First-principles data

Within transition-state theory on r2SCAN+rVV10, the reaction Mo(PhEt)(PhEt·H)* + H2 → Mo(PhEt·H)(H2)* + PhEt (with the co-reactant's H-H bond parted) on amorphous TiO2 with 4.1 OH per nm² after the reaction O-H* + Mo(PhEt)2 → O-Mo(PhEt)(PhEt·H)* (A = 1.46 nm², P = 10 Pa) (remark: not checked against measurements; a higher saddle may lie on the way; a lower path may exist; an unconfirmed saddle; from a constrained structure, not a true saddle; its electronic state is in doubt; one patch of a glass that a learned potential made; the precursor's own reaction is doubtful) is found to have a lg(A/s⁻¹) for the forward reaction of the adsorbed reactant, T = 250 °C of 11.2 and a log10(k/s⁻¹) from the adsorbed state at 250 °C of -0.1.
Within transition-state theory on r2SCAN+rVV10, the reaction Si-H* + HfCp(NMe2)3 → Si-NMe2* + HfH(C5H5)(NMe2)2 (HfCp(NMe2)3 = (cyclopentadienyl)tris(dimethylamido)hafnium) on (2×1)-reconstructed Si0.5Ge0.5(100) with each dimer atom capped by one H (A = 1.22 nm², P = 10 Pa) (remark: this method missed its lab check on sticking probabilities; one random arrangement of the alloy; with estimated vibrations) is found to have a lg(A/s⁻¹) for the forward reaction of the adsorbed reactant, T = 250 °C of 12.6 and a log10(k/s⁻¹) from the adsorbed state at 250 °C of 3.3.
Within transition-state theory on r2SCAN+rVV10, the reaction [C2F3O2]* + HfCp(NMe2)3 → NMe2* + [C2F3O2]Hf(C5H5)(NMe2)2 (HfCp(NMe2)3 = (cyclopentadienyl)tris(dimethylamido)hafnium) at a full inhibitor layer of CF3COOH (bound by CF3COOH + OH* → C2O2F3* + H2O; 3.4 per nm²), less one molecule per cell, on OH-terminated amorphous SiO2 (4.1 OH nm⁻²) (A = 1.45 nm², P = 10 Pa) (remark: not checked against measurements; one patch of a glass that a learned potential made; the slab has a lower form; with estimated vibrations) is found to have a lg(A/s⁻¹) for the forward reaction of the adsorbed reactant, T = 250 °C of 11.6 and a log10(k/s⁻¹) from the adsorbed state at 250 °C of -3.0.
Within transition-state theory on r2SCAN+rVV10, the reaction MoCl5 → MoCl4* + Cl* at a full inhibitor layer of methanesulfonic acid (bound by MeSO3H → CH3SO3* + ½ H2; 5.6 per nm²) on pristine (100) surface of TiN (A = 1.78 nm², P = 10 Pa) (remark: not checked against measurements; from a constrained structure, not a true saddle; the adsorbed precursor is ionized, so this holds only at about one per cell; with estimated vibrations) is found to have a lg(A/s⁻¹) for the forward reaction of the adsorbed reactant, T = 400 °C of 10.8 and a log10(k/s⁻¹) from the adsorbed state at 400 °C of -24.4.
The reaction Ru(EtCp)2 → Ru(EtCp)* + EtCp* (Ru(EtCp)2 = bis(ethylcyclopentadienyl)ruthenium) at a full inhibitor layer of 1,2,4-triazole (bound by triazole → C2H2N3* + ½ H2; 5.4 per nm²), less one molecule per cell, on clean Cu(111) surface (A = 1.48 nm², P = 10 Pa) was studied in transition-state theory on r2SCAN+rVV10 (remark: not checked against measurements; a lower path may exist; from a constrained structure, not a true saddle; the inhibitors move aside, over an unknown barrier; with estimated vibrations), where its lg(A/s⁻¹) for the forward reaction of the adsorbed reactant, T = 250 °C equals 13.9 and its log10(k/s⁻¹) from the adsorbed state at 250 °C equals -6.4.
The reaction [C7H5O2]* + Ru(EtCp)2 → EtCp* + [C7H5O2]Ru(EtCp)* (Ru(EtCp)2 = bis(ethylcyclopentadienyl)ruthenium) at a full inhibitor layer of benzoic acid (bound by PhCOOH → C7H5O2* + ½ H2; 1.9 per nm²) on bare Ru(0001) (1.57 nm² cell, gas at 10 Pa) was studied in transition-state theory on r2SCAN+rVV10 (remark: not checked against measurements; from a constrained structure, not a true saddle; its electronic state is in doubt; with estimated vibrations), where its lg(A/s⁻¹) for the forward reaction of the adsorbed reactant, T = 250 °C equals 12.8 and its log10(k/s⁻¹) from the adsorbed state at 250 °C equals -28.7.
Within transition-state theory on r2SCAN+rVV10, the reaction Ru(chd)(CO)2* + H2 → Ru(chd)(CO)(H2)* + CO on amorphous HfO2 with 6.7 OH per nm², carrying the product of Ru(chd)(CO)3 → Ru(chd)(CO)2* + CO (1.19 nm² cell, gas at 10 Pa) (remark: not checked against measurements; one patch of a glass that a learned potential made; with estimated vibrations) is found to have a lg(A/s⁻¹) for the forward reaction of the adsorbed reactant, T = 250 °C of 12.1 and a log10(k/s⁻¹) from the adsorbed state at 250 °C of -2.6.
The reaction MoCl5 → MoCl4* + Cl* at a full inhibitor layer of acetic acid (bound by AcOH + OH* → C2H3O2* + H2O; 4.1 per nm²), less one molecule per cell, on amorphous MoO3 with 4.1 OH per nm² (a model of molybdenum's native oxide) (1.46 nm² cell, gas at 10 Pa) was studied in transition-state theory on r2SCAN+rVV10 (remark: not checked against measurements; from a constrained structure, not a true saddle; may be too low, as electrons probably enter the slab's coarsely sampled conduction band; one patch of a glass that a learned potential made; the reference layer relaxed to a lower form; with estimated vibrations), where its lg(A/s⁻¹) for the forward reaction of the adsorbed reactant, T = 400 °C equals 13.2 and its log10(k/s⁻¹) from the adsorbed state at 400 °C equals 10.8.
Within transition-state theory on r2SCAN+rVV10, the reaction O-H* + Ru(PhEt)(Et-chd) → O-Ru(PhEt)(Et-chd·H)* (Ru(PhEt)(Et-chd) = (1-ethyl-1,4-cyclohexadiene)(ethylbenzene)ruthenium) on wurtzite CoO(0001) with 5.7 bridging OH per nm² (a model of cobalt's native oxide) (1.40 nm² cell, gas at 10 Pa) (remark: this method missed its lab check on sticking probabilities; a lower path may exist; crowded by its periodic images; with estimated vibrations) is found to have a lg(A/s⁻¹) for the forward reaction of the adsorbed reactant, T = 250 °C of 13.7 and a log10(k/s⁻¹) from the adsorbed state at 250 °C of -0.5.
The reaction O-[C3H9Si]* + Ru(EtCp)2 → O-Ru(EtCp)* + [C3H9Si]EtCp (Ru(EtCp)2 = bis(ethylcyclopentadienyl)ruthenium) at a full inhibitor layer of (dimethylamino)trimethylsilane (bound by SiMe3(NMe2) + H* → SiC3H9* + C2H7N; 2.5 per nm²) on amorphous Si2N2O with surface coverages of 1.7 nm⁻² for NH2, 3.4 nm⁻² for OH and 3.4 nm⁻² for NH (A = 1.18 nm², P = 10 Pa) was studied in transition-state theory on r2SCAN+rVV10 (remark: not checked against measurements; from a constrained structure, not a true saddle; its edge-sharing tetrahedra may be unusually reactive; one patch of a glass that a learned potential made; the slab has a lower form; with estimated vibrations), where its lg(A/s⁻¹) for the forward reaction of the adsorbed reactant, T = 250 °C equals 12.8 and its log10(k/s⁻¹) from the adsorbed state at 250 °C equals -38.8.
Within transition-state theory on r2SCAN+rVV10, the reaction [C4H9S]* + AlEt3 → Et* + [C4H9S]AlEt2 (AlEt3 = triethylaluminium) at a full inhibitor layer of butanethiol (bound by BuSH → C4H9S* + ½ H2; 6.1 per nm²), less one molecule per cell, on bare W(110) (1.48 nm² cell, gas at 10 Pa) (remark: not checked against measurements; from a constrained structure, not a true saddle; the reference layer relaxed to a lower form; with estimated vibrations) is found to have a lg(A/s⁻¹) for the forward reaction of the adsorbed reactant, T = 250 °C of 10.1 and a log10(k/s⁻¹) from the adsorbed state at 250 °C of 0.4.
Within transition-state theory on r2SCAN+rVV10, the reaction Ru(dmbd)(CO)2* + H2 → Ru(dmbd)(CO)(H2)* + CO on hydroxylated monoclinic ZrO2(-111), with 4.5 bridging OH per nm², carrying the product of Ru(dmbd)(CO)3 → Ru(dmbd)(CO)2* + CO (1.33 nm² cell, gas at 10 Pa) (remark: not checked against measurements) is found to have a lg(A/s⁻¹) for the forward reaction of the adsorbed reactant, T = 250 °C of 12.8 and a log10(k/s⁻¹) from the adsorbed state at 250 °C of -4.4.
Within transition-state theory on r2SCAN+rVV10, the reaction O-[C5H13O2Si]* + MoO2Cl2 → O-MoO2Cl* + [C5H13O2Si]Cl at a full inhibitor layer of trimethoxy(propyl)silane (bound by Si(nPr)(OMe)3 + H* → SiC5H13O2* + CH4O; 2.0 per nm²) on OH-terminated a-WO3 (4.1 OH/nm²) as a model for tungsten native oxide (A = 1.46 nm², P = 10 Pa) (remark: not checked against measurements; an unconfirmed saddle; one patch of a glass that a learned potential made; with estimated vibrations) is found to have a lg(A/s⁻¹) for the forward reaction of the adsorbed reactant, T = 400 °C of 13.2 and a log10(k/s⁻¹) from the adsorbed state at 400 °C of 0.2.
Within transition-state theory on r2SCAN+rVV10, the reaction MoOCl4 → MoCl4* + O* on bare TiC(100) (1.21 nm² cell, gas at 10 Pa) (remark: this method missed its lab check on sticking probabilities; with estimated vibrations) is found to have a lg(A/s⁻¹) for the forward reaction of the adsorbed reactant, T = 250 °C of 12.9 and a log10(k/s⁻¹) from the adsorbed state at 250 °C of -4.1.
Within transition-state theory on r2SCAN+rVV10, the reaction Mo(CO)6 → Mo(CO)5* + CO* at a full inhibitor layer of (dimethylamino)dimethyl(octyl)silane (bound by SiMe2(nOct)(NMe2) → SiC12H28N* + ½ H2; 2.6 per nm²) on clean Mo(110) surface (A = 1.54 nm², P = 10 Pa) (remark: not checked against measurements; from a constrained structure, not a true saddle; other bonds change too; the inhibitors move aside, over an unknown barrier; the top may be a constrained point on the way into the layer; with estimated vibrations) is found to have a lg(A/s⁻¹) for the forward reaction of the adsorbed reactant, T = 250 °C of 9.4 and a log10(k/s⁻¹) from the adsorbed state at 250 °C of -19.2.
The reaction Ru(acac)2(CO)2 → RuC12H14O6* (in which the surface's Si-Si bond parts; Ru(acac)2(CO)2 = bis(acetylacetonato)dicarbonylruthenium) on Si(100)-(2×1), with one H on each dimer atom (2.36 nm² cell, gas at 10 Pa) was studied in transition-state theory on r2SCAN+rVV10 (remark: this method missed its lab check on sticking probabilities; with estimated vibrations), where its lg(A/s⁻¹) for the forward reaction of the adsorbed reactant, T = 250 °C equals 12.8 and its log10(k/s⁻¹) from the adsorbed state at 250 °C equals -9.0.
The reaction Hf(NMe2)4 → Hf(NMe2)3* + NMe2* (Hf(NMe2)4 = tetrakis(dimethylamido)hafnium) at a full inhibitor layer of (dimethylamino)trimethylsilane (bound by SiMe3(NMe2) → SiC5H14N* + ½ H2; 1.9 per nm²) on bare TaN(100), cubic phase, distorted (A = 1.54 nm², P = 10 Pa) was studied in transition-state theory on r2SCAN+rVV10 (remark: not checked against measurements; from a constrained structure, not a true saddle; its electronic state is in doubt; the ideal slab's distortion is peculiar to this cell; the top is only an upper limit; the top may be a constrained point on the way into the layer; the top of the way in, as none of the reaction's own was located; with estimated vibrations), where its lg(A/s⁻¹) for the forward reaction of the adsorbed reactant, T = 250 °C equals 6.6 and its log10(k/s⁻¹) from the adsorbed state at 250 °C equals 2.9.
The reaction RuCp2 → Ru(C5H5)* + C5H5* (RuCp2 = bis(cyclopentadienyl)ruthenium) on NiSi(010) (bare, space group Pnma, shortest axis b) (A = 1.13 nm², P = 10 Pa) was studied in transition-state theory on r2SCAN+rVV10 (remark: this method missed its lab check on sticking probabilities; a higher saddle may lie on the way; a structure isn't fully relaxed; crowded by its periodic images; the adsorbed molecule has a nearly broken bond; the path was followed in a higher electronic state; the slab has a lower form), where its lg(A/s⁻¹) for the forward reaction of the adsorbed reactant, T = 250 °C equals 12.3 and its log10(k/s⁻¹) from the adsorbed state at 250 °C equals -1.4.
Within transition-state theory on r2SCAN+rVV10, the reaction Ru(tmm)(CO)3 → Ru(tmm)(CO)3* (between the inhibitors; Ru(tmm)(CO)3 = tricarbonyl(trimethylenemethane)ruthenium) at a full inhibitor layer of pyridine (bound by pyridine → C5H4N* + ½ H2; 4.2 per nm²), less one molecule per cell, on clean Pt(111) surface (A = 1.67 nm², P = 10 Pa) (remark: not checked against measurements; from a constrained structure, not a true saddle; the inhibitors move aside, over an unknown barrier; the top may be a constrained point on the way into the layer; with estimated vibrations) is found to have a lg(A/s⁻¹) for the forward reaction of the adsorbed reactant, T = 250 °C of 12.1 and a log10(k/s⁻¹) from the adsorbed state at 250 °C of 6.3.
The reaction Si3H8 → SiH(SiH3)2* + H* (with one of the surface's OH pulled off it and onto the Si in the product's settled form, so that the unit has no bond to the surface) on OH-terminated amorphous Al2O3 (7.2 OH nm⁻²) (A = 1.11 nm², P = 10 Pa) was studied in transition-state theory on r2SCAN+rVV10 (remark: this method missed its lab check on sticking probabilities; a higher saddle may lie on the way; includes a surface proton's move; one patch of a glass that a learned potential made; the slab has a lower form; with estimated vibrations), where its lg(A/s⁻¹) for the forward reaction of the adsorbed reactant, T = 250 °C equals 11.4 and its log10(k/s⁻¹) from the adsorbed state at 250 °C equals -2.6.